Simulation summary

[DFT-PBEsol] BaCuSn (No. 194), point defect Ni_Cu, 1 of 8 replaced: substitution energy E_sub = 0.19 eV
[AM05] BaMgAu2Ga (I-4m2), In substituting for Au, 1 in 10 (remark: doubtful: it includes the strain energy of another functional's geometry): substitution energy E_sub = 0.57 eV
[HLE16] Cd4HgS3Se2 (No. 160), (010) face, 4.2 Å slab: ionization energy = 7.36 eV
[optB88-vdW] MoSiZr (No. 62), (001) face, 8.2 Å slab: average DOS within approximately ±0.2 eV of the Fermi level = 0.704 states/eV per atom
[hybrid DFT (HSE06)] HfRuSi (Pnma), (010) surface, 4.0 Å film: average DOS within approximately ±0.2 eV of the Fermi level = 0.711 states/eV per atom
[hybrid DFT (HSE06)] Al5Sb3Te3 (No. 25), neutral point defect Va_Sb (site 2 of 2), 44-atom simulation cell, with respect to the elemental phases (remark: doubtful: it includes the strain energy of another functional's geometry): defect formation enthalpy ΔH_f = 3.94 eV
[DFT-PBEsol] C4MoTi3 (No. 166): ΔH_f = -0.73 eV per atom
[HSEsol] Cu4Ni4Pd (No. 139), (001) face, 5.3 Å slab: theoretical VBM–CBM gap = 0.00 eV
[rev-vdW-DF2] Hf2S10Ti2Zr (No. 12), free-standing 2D crystal, 1L: energy of cleavage = 0.35 J/m2
[hybrid DFT (HSE06)] wolframite indium orthoniobate: theoretical VBM–CBM gap = 4.87 eV
[hybrid DFT (HSE06)] TiMo2Al2 (P4/mbm), (100) surface, 13.5 Å film: average DOS within approximately ±0.2 eV of the Fermi level = 0.342 states/eV per atom
[hybrid DFT (HSE06)] CaNiSb2 (No. 129), (100) face, 6.5 Å slab: average DOS within approximately ±0.2 eV of the Fermi level = 0.523 states/eV per atom
[DFT-PBEsol] Np4S3O (Pm-3m): net spin moment = 1.84 μ_B/atom
[hybrid DFT (HSE06)] Cs5HF4 (I4/m), (110) surface, 6.7 Å film: surface formation energy = 0.19 J/m2
[DFT (r2SCAN)] Y2Sc2Cu4O4TeSe3 (I4mm): mixing energy relative to YScCu2O2Se2 and YScCu2O2Te2 in the P4mm structure = 0.090 meV/atom
[LDA (VWN)] CsCl-type CaPd (Pm-3m), (110) surface, 14.7 Å film (remark: doubtful: it includes the strain energy of another functional's geometry): surface formation energy = 0.91 J/m2
[PET-OMat-S (machine-learned potential)] CaAu2Si2 (I4/mmm), (100) surface, 12.9 Å film: surface formation energy = 0.81 J/m2
[hybrid DFT (HSE06)] Cd4ZnS4Se (R3m): average volume per atom = 25.0 Å³/atom
[DFT (LDA)] SSeTe2W2 (No. 156): theoretical width of the largest electronic gap close to E_F = 0.445 eV, theoretical energy gap between occupied and unoccupied states = 0.445 eV
[hybrid DFT (HSE06)] Al2As7Ga2In3 (No. 1): theoretical width of the largest electronic gap close to E_F = 1.193 eV, theoretical energy gap between occupied and unoccupied states = 1.193 eV
[DFT (r2SCAN)] Rh8Sb2Zr (No. 71), neutral point defect Va_Sb, 33-atom supercell: average outward relaxation of the first-neighbor shell around the defect = -0.125 Å, largest atomic shift in the host crystal = 0.275 Å
[DFT (r2SCAN)] F2O6P2Ti (No. 164), free-standing 2D crystal, 1L: theoretical VBM–CBM gap = 2.91 eV
[DFT (LDA)] BaCo2Ge2 (No. 139): average DOS within approximately ±0.4 eV of the Fermi level = 0.498 states/eV per atom
[DFT-PBEsol] NbV2 (P63/mmc), (10-10) surface, 8.7 Å film: average DOS within approximately ±0.2 eV of the Fermi level = 1.225 states/eV per atom
[SevenNet-l3i5 (machine-learned potential)] Ag4O4STe (No. 198), point defect P_S, 1 of 4 replaced: substitution energy E_sub = -2.44 eV
[HSEsol] Ag2PdY3 (No. 164), (11-20) face, 7.5 Å slab: average DOS within approximately ±0.2 eV of the Fermi level = 0.717 states/eV per atom
[DFT-PBEsol] La2PdCu3Ge4 (P-4m2), neutral Cu vacancy (5-fold site), 30-atom cell: average DOS within approximately ±0.4 eV of the Fermi level = 0.466 states/eV per atom
[hybrid DFT (HSE06)] Ba4Bi4GaIn3 (No. 156) (remark: doubtful: it includes the strain energy of another functional's geometry): mixing energy relative to BaGaBi and BaInBi in the P3m1 structure = 3.305 meV/atom
[DFT-PBEsol] NbRu2Al (Fm-3m), Fe substituting for Ru, 1 in 16: average DOS within approximately ±0.4 eV of the Fermi level = 0.134 states/eV per atom
[hybrid DFT (HSE06)] Ag6Al (C2/m), Au substituting for Ag (next to 11 Ag and 1 Al), 1 in 24: average DOS within approximately ±0.4 eV of the Fermi level = 0.234 states/eV per atom
[DFT (r2SCAN)] Zr2TiNb2N5 (I4mm), (110) surface, 8.8 Å film: work function Φ = 2.59 eV
[r²SCAN+SOC] Ge2PdSr2 (No. 12), (010) face, 8.8 Å slab: average DOS within approximately ±0.2 eV of the Fermi level = 0.440 states/eV per atom